Computed values

compound  system  theory  intrinsic atomic orbital charge on Te [e]  mean intrinsic atomic orbital charge per HO2 ligand [e]  mean intrinsic atomic orbital charge per hydroxide ligand [e]  intrinsic atomic orbital charge on the water ligand [e]  intrinsic atomic orbital charge on the most positive H [e]
[Te(HO2)2(OH)2(H2O)](aq)  distorted square pyramidal, singlet, ligand bound by 2 O, protonated at O ×2; ligand, in any protonation state: peroxide  ωB97M-V/SMD//B3LYP-D4 with no outer waters  2.08  -0.59  -0.47  0.05  0.422